DFT results

| Formula | Case | Method | Remark | Result |
|---|---|---|---|---|
| diamond cubic elemental silicon | iron–hydrogen defect pair (Fe<sub>i</sub>–H<sub>i</sub>), defect charge +2, Cs point symmetry | PBEsol at r2SCAN's lattice | further local modes may be missing | average H–Si bond length (2 bonds of the defect H, 64-site supercell, single k-point) 1.612 angstrom |
| H-covered Si(001)-2×1 | reaction GeCl2(g) + H* → GeHCl2* (insertion in a surface bond) at a surface Ge atom next to Si, 2.36 nm² cell | HSE06-D3(BJ)//r2SCAN+rVV10 | its k-points omit Γ, so the gap may be too wide | computed E<sub>gap</sub> (thin slab, incl. surface states, before reaction) 2.41 eV; E<sub>HOMO</sub> (slab, vs. vacuum, before reaction) -5.62 eV; E<sub>LUMO</sub> − E<sub>vac</sub> of the slab before reaction -3.20 eV; computed transition-state bandgap of the thin slab with surface states included 1.90 eV; computed thin-slab E<sub>g</sub> including surface states in the adsorbed-product state 2.41 eV |
| CH2OH adsorbed on Ru(10-15) precovered with 1.8 PhEt per nm² | 1.69 nm² cell, PhEt: ethylbenzene | optB88-vdW//rev-vdW-DF2 | the same calculation in rev-vdW-DF2 missed its lab check on clean surfaces | formation energy referenced to gas-phase CH<sub>4</sub>, H<sub>2</sub>O and H<sub>2</sub> 0.80 eV |
| a-InGaZnO<sub>4</sub> at a low density of 5.24 g/cm³ | O atom (bonded to 3 Zn at 1.93 to 1.96 Å), quenched structure 5, no defects | r2SCAN with semicore states | such values missed their lab check; a learned potential made the glass | nuclear quadrupole coupling constant C_Q of ¹⁷O -3.07 MHz |